Calculated properties

Q: What does PBEsol give for Y$_{2}$Co$_{2}$Ga intermetallic (P4/mbm, tetragonal)?
A: The longitudinal acoustic velocity (polycrystalline average) is 4.663 km s⁻¹, the polycrystalline shear wave velocity is 2.411 km s⁻¹ and the Debye temperature (elastic) is 308.2 K.

Q: What does r2SCAN give for neutral antisite Ce on the Ni sublattice (Ce$_{Ni}$) in CeNi$_{2}$Si$_{2}$ (cerium nickel silicide) (I4/mmm, tetragonal) (supercell of 25 atoms)?
A: The electronic DOS in a window of about ±0.4 eV centered on the Fermi energy is 1.224 states/eV per atom.